Crystal & Case & Theory & Remark & Ga 1s binding energy shift without final-state effects, relative to the Ga average in the defect-free film [eV] & Initial-state Ga 1s core-level shift (CLS) from the same atom's binding energy in the pristine structure [eV] \\
\hline
a-InGaZnO4 model prepared by cooling at 270 K/ps & Ga atom (bonded to 4 O; 3.54 Å from the defect) at an O vacancy holding one H (charge -1; as H on metal; the missing O was bonded to 1 In, 1 Ga and 2 Zn; nearest metals Zn at 1.8 Å, In at 2.0 Å, Ga at 2.2 Å, Zn at 2.3 Å and In at 3.4 Å) & r²SCAN & not checked against measurements; a learned potential made the glass; it may ionize in a larger cell; metals trap two of the electrons, and in HSE06 such forms are almost never as stable as charge +1; includes a lasting rearrangement of the glass; without the cell's charged background, about 0.2 eV higher per unit of positive charge; with the core hole its sign may differ & -0.39 & -0.42 \\